Simulation summary

We ran r2SCAN+rVV10 on the reaction AsH3(g) + H* → AsH2* + H2(g) (exchange with a surface group; the two bonds swap partners) at a surface Si atom on Si(001)-(2×1)-H surface (2.36 nm² cell) and found that its As-Si distance at the transition state (a bond that the reaction forms) is 2.82 Å, its H-H distance at the transition state (a bond that the reaction forms) is 0.99 Å, its As-H distance at the transition state (a bond that the reaction breaks) is 1.78 Å, its Si-H distance at the transition state (a bond that the reaction breaks) is 1.79 Å and its lower bound on the transition state's imaginary frequency is 1075 cm-1.